Within PBE+D3(BJ), an ultrathin sheet of monoclinic As<sub>2</sub>Se<sub>3</sub> (space group C2/m) (2 layers) is found to have a mean electron effective mass of 0.13 m_e. When bulk AlSb (F-43m) is measured, the band gap is 1.58 eV (indirect). Within PBE, the AlSb(110) surface (10.9 Å film) is found to have a calculated band gap of 0.57 eV.